First-principles data

Task: estimate the LAK result for Mo3TiSe2Te6 [P3m1] (+2% [1-100] uniaxial strain, lateral dimensions fixed).
Answer: N(E) within ~0.4 eV of EF 0.225 states/eV per atom

Task: estimate the r2SCAN result for SnCuMg [F-43m].
Answer: electron-phonon coupling constant λ 0.274 and 300 K electron mean free path 19.24 nm

Task: estimate the HSE06 result for NiCo2FeB2 [Fmm2].
Answer: calculated Eg 0.00 eV

Task: estimate the HSE06 result for CaSrNBr [P-3m1] (remark: doubtful: it includes the strain energy of another functional's geometry).
Answer: formation energy from the elements -1.41 eV/atom

Task: estimate the rVV10 result for YTeBr [Pmmn].
Answer: formation energy from the elements -1.74 eV/atom

Q: What does HSE06 give for ZrHfBa2O6 [P4/mmm] (-2.4% (001) biaxial strain)?
A: The calculated Eg is 4.85 eV.

Task: estimate the WC result for BaSrCaB2O6 [Cm] (remark: doubtful: it includes the strain energy of another functional's geometry).
Answer: ΔE_mix vs. C2/m Ba2CaB2O6 and C2/m Sr2CaB2O6 10.23 meV per atom

Task: estimate the B3LYP result for AlInPSb [P3m1].
Answer: calculated Eg 1.06 eV

Task: estimate the HISS+SOC result for Cd2Ir [Fm-3m].
Answer: calculated Eg 0.00 eV

Task: estimate the vdW-DF-C09 result for InAgSb [Fmmm].
Answer: mean atomic volume 23.7 Å³ per atom

Q: What does r2SCAN give for rhombohedral AlBiO3 (+2.4% (11-20) biaxial strain)?
A: The frequency of the lowest Γ-point optical mode (negative values denote imaginary frequencies) is 56.71 1/cm, the average high-frequency dielectric constant is 5.217 and the long-wavelength refractive index n∞ averaged over polarisation directions is 2.284.

Task: estimate the HSE06 result for AlGaAsN [R3m].
Answer: N(E) within ~0.2 eV of EF 0.061 states/eV per atom

Q: What does PET-OMAD-S (machine-learned potential) give for Ca2CN2I2 [C2/m]?
A: The bulk modulus B is 19 GPa.

Task: estimate the HSE03 result for Ir2LaB2N [I4/mmm] (+1.6% [001] uniaxial strain, lateral dimensions fixed).
Answer: calculated Eg 0.00 eV

Q: What does PBEsol give for Al2PSb [Cm] (remark: doubtful)?
A: The low-frequency dielectric constant is 12.3.

Q: What does HISS give for GeSn2S3Se3 [R3]?
A: The calculated direct gap Eg,dir is 1.923 eV.